With PBEsol ΔSCF on r2SCAN+rVV10 geometries, we obtain for a surface Si atom (bonded to H, Si and Ge, and to Cl of the adsorbate; level with the adsorbate-free surface's top heavy atom) beside reacted GeCl4 (split into Cl3Ge (on Ge) and Cl (on Si)) on H-terminated Si₀.₅Ge₀.₅(100)-(2×1) (one H per dimer atom) (coverage 0.82 per nm²) (remark: its lab check passed, but had no case like this; one random arrangement of the alloy; other products may be lower) a BE(Si 2p3/2) relative to E_vac of the surface prior to adsorption (single-line experimental calibration) of 104.97 eV and a silicon 2p3/2 core-electron binding energy shift (ΔCEBE) from the same level in the substrate of 0.89 eV.
Calculations on a surface Si atom (bonded to H, 4 Ni and Si; 0.1 Å above the adsorbate-free surface's top heavy atom) beside reacted SiH4 (split into SiH3 (on Ni and Si) and H (on Si)) on bare NiSi(010), in the setting Pnma, whose b is the shortest axis (coverage 0.89 per nm²) with RPBE ΔSCF on r2SCAN+rVV10 geometries (remark: its lab check passed, but had no case like this; the thin slab distorts; the surface is metastable, as it has a lower form; other products may be lower) yield a binding energy of the Si 2p3/2 photoemission line (zero at the Fermi level, calibrated using one measured line) of 99.26 eV and a silicon 2p3/2 core-electron binding energy shift (ΔCEBE) from the same level in the substrate of -0.41 eV.
With PBEsol ΔSCF on r2SCAN+rVV10 geometries, we obtain for a surface Si atom (bonded to 3 Si, and to B of the adsorbate; 0.3 Å below the adsorbate-free surface's top heavy atom) beside intact adsorbed BH3 on pristine p(2×2)-reconstructed Si(100) with buckled dimers (coverage 0.85 per nm²) (remark: its lab check passed, but had no case like this; partly dissociated, with a bond stretched by over 18%) a BE(Si 2p3/2) relative to E_vac of the surface prior to adsorption (single-line experimental calibration) of 104.17 eV and a silicon 2p3/2 core-electron binding energy shift (ΔCEBE) from the same level in the substrate of -0.17 eV.
With r2SCAN ΔSCF on r2SCAN+rVV10 geometries, we obtain for a surface Si atom (bonded to 3 O, and to C of the adsorbate; 1.2 Å below the adsorbate-free surface's top heavy atom) beside reacted C2H2 (inserted into a surface Si-O bond) on SiO₂ (amorphous, 4.1 surface OH per nm²) (coverage 0.69 per nm²) (remark: its lab check passed, but had no case like this; one small patch, and a learned potential made the glass; the surface is metastable, as it has a lower form; other products may be lower) a BE(Si 2p3/2) relative to E_vac of the surface prior to adsorption (single-line experimental calibration) of 108.31 eV, a silicon 2p3/2 core-electron binding energy shift (ΔCEBE) from the same level in the substrate of -0.55 eV, an initial-state component of the Si 2p3/2 binding energy shift with respect to the substrate line of -0.54 eV and a ΔBE_final(Si 2p3/2) vs. substrate peak of -0.01 eV.
With PBEsol ΔSCF on r2SCAN+rVV10 geometries, we obtain for a Si atom (in Cl2Si; bonded to 2 Cl, and to O and Ir of the surface) of reacted Si2Cl6 (split into Cl2Si (on Ir and O), Cl3OSi (with O from the slab, on Ir) and Cl (on Ir)) on Ir(111), with a quarter layer of O in fcc hollows (2×2) (coverage 0.98 per nm²) (remark: its lab check passed, but had no case like this; other products may be lower) a binding energy of the Si 2p3/2 photoemission line (zero at the Fermi level, calibrated using one measured line) of 101.42 eV.
Calculations on a Si atom (in ClH2Si; bonded to 2 H and Cl, and to 2 N of the surface) of the adsorbed product of the step N-H* + SiH2Cl2 → N-SiH2Cl* + HCl on (101̄0)-oriented AlN whose outermost Al atoms each carry one NH₂ and whose outermost N atoms each carry one H (coverage 1.08 per nm²) with HSE06 ΔSCF on r2SCAN+rVV10 geometries (remark: its lab check passed, but had no case like this; the product may have lower forms) yield a BE(Si 2p3/2) relative to E_vac of the surface prior to adsorption (single-line experimental calibration) of 105.19 eV.
Calculations on a surface Si atom (bonded to 2 Si and 3 Ti, and to O of the adsorbate; 0.1 Å above the adsorbate-free surface's top heavy atom) beside adsorbed atomic O on pristine C54 TiSi₂(001) (coverage 0.64 per nm²) with RPBE ΔSCF on r2SCAN+rVV10 geometries (remark: its lab check passed, but had no case like this; the thin slab distorts; the surface is metastable, as it has a lower form) yield a binding energy of the Si 2p3/2 photoemission line (zero at the Fermi level, calibrated using one measured line) of 99.81 eV and a silicon 2p3/2 core-electron binding energy shift (ΔCEBE) from the same level in the substrate of 0.73 eV.
With HSE06 ΔSCF on r2SCAN+rVV10 geometries, we obtain for a Si atom (bonded to 2 Cl, and to O of the surface) of intact adsorbed SiCl2 on hydroxylated α-Al₂O₃(0001) surface with 15.3 bridging OH groups per nm² (coverage 0.73 per nm²) (remark: its lab check passed, but had no case like this) a BE(Si 2p3/2) relative to E_vac of the surface prior to adsorption (single-line experimental calibration) of 105.96 eV.
With PBEsol ΔSCF on r2SCAN+rVV10 geometries, we obtain for a Si atom (in C8H20N2Si; bonded to 2 N, and to 2 Ru of the surface) of reacted SiH2(NHtBu)2 (split into C8H21N2Si (on Ru) and H (on Ru)) on clean Ru(0001) (coverage 0.63 per nm²) (remark: its lab check passed, but had no case like this; other products may be lower) a binding energy of the Si 2p3/2 photoemission line (zero at the Fermi level, calibrated using one measured line) of 100.20 eV.
Calculations on a surface Si atom (bonded to 3 Co and 3 Si, and to O of the adsorbate; 0.2 Å below the adsorbate-free surface's top heavy atom) beside intact adsorbed CF3COOH on bare CoSi2(111), ending in a Si-Co-Si trilayer (coverage 0.91 per nm²) with RPBE ΔSCF on r2SCAN+rVV10 geometries (remark: its lab check passed, but had no case like this; at best metastable, as a reacted form is lower) yield a binding energy of the Si 2p3/2 photoemission line (zero at the Fermi level, calibrated using one measured line) of 99.80 eV and a silicon 2p3/2 core-electron binding energy shift (ΔCEBE) from the same level in the substrate of 0.30 eV.
With r2SCAN ΔSCF on r2SCAN+rVV10 geometries, we obtain for a surface Si atom (bonded to 3 N; level with the adsorbate-free surface's top heavy atom) beside adsorbed atomic O on bare β-Si₃N₄ (0001) surface (coverage 0.67 per nm²) (remark: its lab check passed, but had no case like this; the surface is metastable, as it has a lower form; a bond of the surface opens) a BE(Si 2p3/2) relative to E_vac of the surface prior to adsorption (single-line experimental calibration) of 106.71 eV, a silicon 2p3/2 core-electron binding energy shift (ΔCEBE) from the same level in the substrate of -0.10 eV, an initial-state component of the Si 2p3/2 binding energy shift with respect to the substrate line of -0.01 eV and a ΔBE_final(Si 2p3/2) vs. substrate peak of -0.09 eV.
With RPBE ΔSCF on r2SCAN+rVV10 geometries, we obtain for a Si atom (bonded to 2 H and 2 Cl, and to 3 Mo of the surface) of intact adsorbed SiH2Cl2 on bare Mo(110) (coverage 0.89 per nm²) (remark: its lab check passed, but had no case like this; at best metastable, as a reacted form is lower) a binding energy of the Si 2p3/2 photoemission line (zero at the Fermi level, calibrated using one measured line) of 101.00 eV.
With PBEsol ΔSCF on r2SCAN+rVV10 geometries, we obtain for a Si atom (in a molecule with no bond to the surface; bonded to N and 3 C; one of 2 alike) of intact adsorbed SiMe3(NHSiMe3) on amorphous InGaZnO4 with 6.9 OH per nm² (coverage 0.86 per nm²) (remark: its lab check passed, but had no case like this; one small patch, and a learned potential made the glass; the surface is metastable, as it has a lower form) a BE(Si 2p3/2) relative to E_vac of the surface prior to adsorption (single-line experimental calibration) of 105.37 eV.
Calculations on a Si atom (in C3H9Si; bonded to 3 C, and to As of the surface) of the adsorbed product of the step SiMe3(NMe2) → SiMe3* + NMe2* on bare (110) face of GaAs (coverage 0.74 per nm²) with PBEsol ΔSCF on r2SCAN+rVV10 geometries (remark: its lab check passed, but had no case like this; the product may have lower forms) yield a BE(Si 2p3/2) relative to E_vac of the surface prior to adsorption (single-line experimental calibration) of 105.14 eV.
With HSE06 ΔSCF on r2SCAN+rVV10 geometries, we obtain for a Si atom (bonded to 2 H and 2 Cl) of gaseous dichlorosilane (SiH2Cl2) (isolated molecule) a Si 2p3/2 binding energy (referenced to the vacuum level, calibrated to one measured line) of 108.88 eV and a Si 2p3/2 binding energy shift relative to Si bonded to 4 H in gas-phase SiH₄ of 1.78 eV.
With HSE06 ΔSCF on r2SCAN+rVV10 geometries, we obtain for a Si atom (bonded to 2 N and 2 C) of intact adsorbed SiMe2(NMe2)2 on hydroxylated monoclinic HfO2(-111), with 2.3 terminal OH and 2.3 bridging OH per nm² (coverage 0.76 per nm²) (remark: its lab check passed, but had no case like this) a BE(Si 2p3/2) relative to E_vac of the surface prior to adsorption (single-line experimental calibration) of 106.30 eV.
Calculations on 4H-SiC(0001), with one H on each top Si atom with PBEsol ΔSCF on r2SCAN+rVV10 geometries yield a Si 2p3/2 core-level binding energy of an interior atom about 4 Å below the surface (relative to vacuum, calibrated against one experimental peak) of 105.58 eV and a C 1s core-level binding energy of an interior atom about 4 Å below the surface (relative to vacuum, calibrated against one experimental peak) of 288.17 eV.